Computed values

FeZn3 (space group Pm-3m) | r2SCAN | Fe 3d partial density of states at the Fermi level per eV per Fe atom 0.86 | Zn 3d partial density of states at the Fermi level per eV per Zn atom 0.009
Sc2NiRu5B2 (space group P4/mbm) | r2SCAN | Sc 3d partial density of states at the Fermi level per eV per Sc atom 0.29 | Ni 3d partial density of states at the Fermi level per eV per Ni atom 0.97 | Ru 4d partial density of states at the Fermi level per eV per Ru atom 1.11 | B 2p partial density of states at the Fermi level per eV per B atom 0.20
SrMg$_{4}$Rh$_{2}$ (space group P4$_{2}$/mnm, tetragonal) | r2SCAN | Sr 4d partial density of states at the Fermi level per eV per Sr atom 0.33 | Rh 4d partial density of states at the Fermi level per eV per Rh atom 0.36
ordered Ba$_{2.5}$Ca$_{0.5}$Au$_{2}$ (space group C2/m, monoclinic) | r2SCAN | Ba 5d partial density of states at the Fermi level per eV per Ba atom 0.77 | Ca 3d partial density of states at the Fermi level per eV per Ca atom 0.30 | Au 5d partial density of states at the Fermi level per eV per Au atom 0.023
Ag$_{2}$Ga$_{2}$Bi (space group P4/mbm, tetragonal) | r2SCAN | Ag 4d partial density of states at the Fermi level per eV per Ag atom 0.059 | Ga 4s partial density of states at the Fermi level per eV per Ga atom 0.13 | Ga 4p partial density of states at the Fermi level per eV per Ga atom 0.34 | Bi 6s partial density of states at the Fermi level per eV per Bi atom 0.055 | Bi 6p partial density of states at the Fermi level per eV per Bi atom 0.47
CaY$_{3}$Au$_{2}$ (space group Pmc2$_{1}$, orthorhombic) | r2SCAN | Ca 3d partial density of states at the Fermi level per eV per Ca atom 0.67 | Y 4d partial density of states at the Fermi level per eV per Y atom 1.02 | Au 5d partial density of states at the Fermi level per eV per Au atom 0.058
Co2CuSnGe (space group Pmma) | r2SCAN | Co 3d partial density of states at the Fermi level per eV per Co atom 0.72 | Cu 3d partial density of states at the Fermi level per eV per Cu atom 0.096 | Sn 5s partial density of states at the Fermi level per eV per Sn atom 0.032 | Sn 5p partial density of states at the Fermi level per eV per Sn atom 0.20 | Ge 4s partial density of states at the Fermi level per eV per Ge atom 0.024 | Ge 4p partial density of states at the Fermi level per eV per Ge atom 0.30
LiRh2Si (space group Fm-3m) | r2SCAN | Rh 4d partial density of states at the Fermi level per eV per Rh atom 0.31 | Si 3p partial density of states at the Fermi level per eV per Si atom 0.15